PBEsol run on NbAl₂Mn₃ (space group P4/mmm) finished: magnetic moment = 0.6 μB/atom
PBEsol run on Co₄P₄SeS₃ (space group R3), +2.4% (101̄0) biaxial strain, out-of-plane dimension fixed finished: softest optical mode frequency at q = 0 (negative if unstable) = 173.5 1/cm